DFT (r2SCAN) run on gallium nitride (GaN), interstitial nickel atom (Ni_i), q = 0 (remark: such values missed their lab check, which had only other elements) finished: ΔE_B(Ga 2p) w.r.t. perfect bulk (initial-state approx., 1 atom, 2.1 Å from defect center) = 0.38 eV, initial-state Ga 2p BE shift vs. pristine bulk (one atom at 2.3 Å from the defect center, lower-valued of 2 distinct environments there) = -0.03 eV, initial-state Ga 2p core-level shift (CLS, binding-energy scale) from pristine bulk for one atom in the shell 2.3 Å from the defect center, higher in value of the shell's 2 site classes = 0.08 eV, initial-state Ga 2p BE shift vs. pristine bulk (one atom at 2.5 Å from the defect center, lower-valued of 2 distinct environments there) = -0.12 eV, initial-state Ga 2p core-level shift (CLS, binding-energy scale) from pristine bulk for one atom in the shell 2.5 Å from the defect center, higher in value of the shell's 2 site classes = -0.03 eV, ΔE_B(Ga 2p) w.r.t. perfect bulk (initial-state approx., 1 atom, 2.8 Å from defect center) = -0.02 eV